DFT results

CAM-B3LYP gives LaFeF6 (Fm-3m) (+0.8% biaxial strain in the (110) plane) a largest single-site spin moment (m_max) of 4.291 Bohr magnetons, an E(ε) − E(0) of 0.947 meV atom⁻¹ and a mean biaxial stress (tension positive) of 0.963 GPa.